{"compound": "SnHgCuAgTe₄", "space_group": "I4̄, no. 82", "system": "(312) face", "method": "r2SCAN+rVV10", "surface energy [J/m²]": 0.46}
{"compound": "Ba₆Al₂O₁₀", "space_group": "I4/m, no. 87", "method": "HSE06 with spin-orbit coupling where it matters, at 300 K", "density-of-states mass of the electrons in HSE06 [mₑ]": 2.03}
{"compound": "Ba2Ta2O7", "space_group": "Cmcm", "system": "Al on Ta's site", "method": "r2SCAN, against HSE06's band edges", "defect's donor level, below the conduction-band bottom [eV]": 2.80, "defect's acceptor level, above the valence-band top [eV]": 2.31, "defect's deepest level, from the nearer band edge [eV]": 2.09}
{"compound": "quaternary Heusler MnFeCoGa", "space_group": "F-43m", "method": "DFT (r2SCAN)", "volume [Å³ per atom]": 12.1}
{"compound": "nickel titanium oxide Ni₁₅Ti₄O₂₄", "space_group": "Cm, no. 8", "method": "DFT (r2SCAN)", "net moment [μB per atom]": 0.00}
{"compound": "barium gallium antimonide BaGa₂Sb₂", "space_group": "Pnma, no. 62", "system": "point defect Cᵢ", "method": "the study of a defect (r2SCAN+rVV10, against HSE06's band edges)", "defect's formation energy in mid-gap, under the growth that favours it [eV]": 3.22, "interstitial's formation energy in mid-gap, from its element [eV]": 3.22}
{"compound": "ordered PtSe₀.₅S₀.₅", "space_group": "P4̄m2, no. 115", "method": "DD-r2SCANH with spin-orbit coupling", "excess of the least direct gap over the band gap by DD-r2SCANH [eV]": 0.00}
{"compound": "Cu6AlO8", "space_group": "Immm", "system": "(011) surface", "method": "DFT (r2SCAN)", "adsorption energy of H by r2SCAN [eV]": -1.87, "adsorption energy of CH3 by r2SCAN [eV]": -0.57, "adsorption energy of H less that of CH3 by r2SCAN [eV]": -1.30}
{"compound": "calcium hafnium phosphide CaHf₂P₃", "space_group": "P6₃/mmc, no. 194", "method": "DFT (r2SCAN)", "mean surface energy of the equilibrium shape [J/m²]": 1.19, "share of the equilibrium shape on its main form of face [%]": 55, "flatness of the equilibrium shape": 1, "elongation of the equilibrium shape": 1.38, "sphericity of the equilibrium shape": 0.92, "formation energy of a 5 nm particle [eV per atom]": -1.232}
{"compound": "Hf₂BN", "space_group": "Cmcm, no. 63", "method": "r2SCAN+rVV10", "volume [Å³ per atom]": 12.2}
{"compound": "yttrium indium nitride Y₄InN₃", "space_group": "P6₃/mmc, no. 194", "method": "r2SCAN+rVV10", "computed band gap [eV]": 0.00}
{"compound": "ordered LiMg₀.₅Zn₀.₅N", "space_group": "R3m, no. 160", "method": "hybrid DFT (HSE06)", "net moment [μB per atom]": 0.00}